With r²SCAN with half a core hole, we obtain for an O atom (of a hydroxyl; neighbours Zn at 2.07 Å (which has 5 O), Zn at 2.09 Å (5 O), In at 2.26 Å (7 O); H at 0.988 Å; 0.99 Å from the defect) at interstitial H (charge +1; as a hydroxyl; nearest metals Zn at 2.2 Å, Zn at 2.4 Å, Zn at 2.7 Å, In at 2.7 Å and In at 2.9 Å) in a-InGaZnO4 (remark: such values missed their lab check; a learned potential made the glass) a defect-induced shift of the same atom's O K-edge onset of 1.86 eV and an O K-edge XAS spectral centroid relative to that of the same atom in the absence of the defect of 0.95 eV.